Q: What does r²SCAN+rVV10 give for a Se vacancy with added 2 F near the interface of amorphous HfO2 on monolayer WSe2 (1.6 Å from interface 1, on the WSe<sub>2</sub> monolayer side) (remark: one site in one model; one charge is only metastable; the same calculation in HSE06 missed its lab check)?
A: The energy separation from the monolayer WSe<sub>2</sub> VBM up to the (-2/-3) transition level is 1.57 eV and the energy separation from the monolayer WSe<sub>2</sub> VBM up to the (-3/-4) transition level is 1.68 eV.